- hexagonal NbVN2 [#187], (11-20) surface, d_slab = 4.3 Å: DFT-PBEsol mean distance to the closest neighbouring atom 1.932 Å, film thickness measured between the outermost atomic centers 2.814 Å, shortest interatomic distance 1.884 Å
- ZrHfSi2O8 [Cmmm]: HSEsol computed VBM–CBM gap 3.18 eV
- orthorhombic ordered Sn0.5Si0.5O2 [#20]: DFT (LDA) (remark: doubtful) mh* (harmonic average over directions) 3.803 m0
- 2H-AlP, Ge incorporated on the P sublattice (Ge_P), sublattice concentration 1/18: DFT (LDA) (remark: doubtful: it includes the strain energy of another functional's geometry) energy of substitution 2.39 eV
- monoclinic Zn3Ti2Ge3 [#12], Ga incorporated on the Zn sublattice (Ga_Zn) (next to 6 Ge, 4 Ti and 2 Zn), sublattice concentration 1/9: DFT (LDA) (remark: doubtful: it includes the strain energy of another functional's geometry) energy of substitution -0.32 eV
- NiAs-type TiS, (10-10) surface, d_slab = 5.6 Å: PBE+rVV10L (remark: doubtful: it includes the strain energy of another functional's geometry) specific surface energy 1.16 J m-2
- rhombohedral Pb4SnS2Te3 [#166], (11-20) surface, d_slab = 6.6 Å: DFT-r2SCAN specific surface energy 0.45 J m-2
- rhombohedral Mg2Pt3O8 [#166], (0001) surface, d_slab = 14.5 Å: DFT-PBE E_vac − E_CBM 5.53 eV